First-principles data

When a rhenium substitutional on gallium in GaN (charge +2, spin 1, about C3v symmetry, nucleus: Ga with 4 N at 1.93 to 2.03 Å, 3.27 Å from the atom with the most spin, mean of 3 alike) is calculated with r2SCAN on HSE06 geometries, the C_Q(⁶⁹Ga) is 25.8 MHz and the atomic spin population (Voronoi partitioning) is 0.015 electrons.